Formula & Space group & Case & Functional & Remark & Result \\
\hline
Sr2Se3 & I41md & at 2 GPa & PET-OMat-S (machine-learned potential) & without LO-TO splitting & highest phonon wavenumber at q = 0 (without LO–TO splitting) 220 1/cm \\
rhombohedral CoAgCu$_{3}$ & R3m, #160 & - & HSE06 & - & cell volume per atom 13.5 Å³ per atom \\
orthorhombic GaAlB$_{2}$P$_{4}$ & Amm2, #38 & - & rSCAN & - & calculated bandgap 0.97 eV \\
orthorhombic Ti$_{3}$Sn & Pmmn, #59 & - & PET-OMat-S (machine-learned potential) & - & cell volume per atom 18.1 Å³ per atom \\
trigonal ZrV$_{5}$O$_{3}$ & P31m, #157 & - & r2SCAN & - & heat of formation -1.35 eV atom⁻¹ \\
trigonal TiNbNi$_{2}$Zn$_{2}$ & P$\bar{3}$m1, #164 & at 10 GPa & HSE06 & - & wavenumber of the lowest-lying optical phonon at the Brillouin zone centre (negative if imaginary) 101.9 1/cm \\
CdZn2S3 & I-4m2 & +0.75% biaxial strain in the (001) plane & LDA & - & harmonic mean of the directional hole effective masses 0.317 m0; ΔE vs. the undeformed cell 0.569 meV atom⁻¹; average in-plane stress (σ$_{xx}$ + σ$_{yy}$)/2 (tensile > 0) 0.591 GPa \\
triclinic Ga$_{4}$Se$_{3}$S$_{5}$ & P1, #1 & - & PET-OMat-S (machine-learned potential) & - & cell volume per atom 25.3 Å³ per atom \\
ZrAl3-type Pd$_{3}$In & I4/mmm, #139 & +1% uniaxial strain along [001] & r²SCAN+SOC & - & cell volume per atom 16.0 Å³ per atom \\
orthorhombic YTaN$_{2}$O & Ima2, #46 & - & r2SCAN & - & harmonic mean of the directional hole effective masses 1.481 m0 \\
monoclinic CaLaAl$_{2}$Si$_{2}$ & C2/m, #12 & - & r2SCAN & - & cell volume per atom 22.8 Å³ per atom \\
rhombohedral AlPtS$_{2}$ & R$\bar{3}$m, #166 & - & PET-OMAD-S (machine-learned potential) & - & Hill shear modulus 21.29 GPa; Hill Young's modulus E$_{H}$ 59.39 GPa; elastic modulus C$_{11}$ 94.37 GPa; elastic modulus C$_{12}$ 61.57 GPa; elastic modulus C$_{13}$ 66.59 GPa; elastic modulus C$_{33}$ 420.6 GPa \\
trigonal IrPt$_{2}$Al$_{2}$ & P$\bar{3}$m1, #164 & at 10 GPa & sX-LDA & - & density of states N(E) averaged over approximately E$_{F}$ ± 0.2 eV 0.145 states/eV per atom \\
tetragonal W$_{2}$MoNi & P4/mmm, #123 & - & TM & - & heat of formation 0.18 eV atom⁻¹ \\
tetragonal Sr$_{4}$ZnIn & P4/mmm, #123 & -2.4% uniaxial strain along [001] & SevenNet-0 (machine-learned potential) & - & cell volume per atom 39.5 Å³ per atom \\
MnPt5 & P4/mmm & - & r2SCAN & not the ground state & theoretical density 18.83 g/cm3; avg. NN distance r$_{NN}$ 2.744 Å; lattice parameter a 2.786 Å; c 11.71 Å; average of the 12 shortest interatomic distances from the Pt site 2.786 Å \\
Pb6SSe3Te2 & C2/m & - & PET-OMAD-S (machine-learned potential) & - & cell volume per atom 29.6 Å³ per atom \\
rhombohedral ScRhH$_{6}$ & R$\bar{3}$m, #166 & - & HSE06 & - & calculated bandgap 0.70 eV \\
rhombohedral La$_{2}$SbSe & R$\bar{3}$m, #166 & on the lattice of La2AsSe & PBEsol & - & density of states N(E) averaged over approximately E$_{F}$ ± 0.2 eV 0.412 states/eV per atom; average band velocity magnitude at E$_{F}$ 5.774 10⁵ m/s; orientationally averaged unscreened plasma frequency 3.900 eV; ω$_{p}$ (basal plane) 3.805 eV; unscreened plasma frequency along c 4.085 eV; ρ × λ (directional average) 20.11 10⁻¹⁶ Ω m² \\
trigonal InAl$_{3}$Bi$_{4}$ & P3m1, #156 & - & TASK & doubtful: the gap is so narrow that the bands may be crossed or inverted & calculated minimum direct band gap 0.075 eV \\
CaS2 & Immm & - & r2SCAN & - & m$_{e}$* 0.34 m0 \\
cubic Mg$_{4}$Se$_{3}$S & Pm$\bar{3}$m, #221 & - & PET-OMAD-S+D3(BJ) (machine-learned potential) & - & cell volume per atom 18.7 Å³ per atom \\
trigonal Mg$_{2}$CdHgTe$_{4}$ & P3m1, #156 & -2% biaxial strain in the (0001) plane & HSE06 & - & ε$_{⊥}$ (normal to the (0001) plane) 1.567 % \\
tetragonal Mn$_{3}$Pb & P4mm, #99 & on the lattice of Mn3Sn & HSE06 & - & density of states N(E) averaged over approximately E$_{F}$ ± 0.4 eV 0.391 states/eV per atom; highest spin magnetic moment among all atomic sites 4.419 μB \\